compound  space group  system  method  remark  substitutional energy [eV]
Nb4Co4Sn3Pb  P-43m  Bi_Sn center, 1 in 6  MACE-MPA-0 (machine-learned potential)  -  0.9
Nb6AsP5  C2  W_Nb center (site 4 of 4), 1 in 30  PET-OMAD-S (machine-learned potential)  -  1.1
ZrVS4  P-6m2  Cl substituting for S (next to 3 Zr), under +1% of biaxial strain in the (0001) plane, 1 in 16  MACE-MPA-0 (machine-learned potential)  doubtful: it includes the strain energy of another functional's geometry  -0.9
TiZrNTe2  -  Sb_Zr center in a sheet, 1 in 7  DFT (PBEsol)  -  4.8
Ga2AlAs3  P3m1  Bi_As center (next to 4 Ga), 1 in 12  r2SCAN+D3(BJ)  doubtful: it includes the strain energy of another functional's geometry  1.3
SiP  -  As substituting for P (site 3 of 3) in a sheet, 1 in 18  AM05  doubtful: it includes the strain energy of another functional's geometry  0.2
Sc3In2N5  C2/m  O substituting for N (site 1 of 3), 1 in 15  SevenNet-l3i5 (machine-learned potential)  -  -2.7
GeSb2S2Te2  R3m  Cu substituting for Ge, 1 in 4  DFT (PBEsol)  doubtful: it includes the strain energy of another functional's geometry  0.9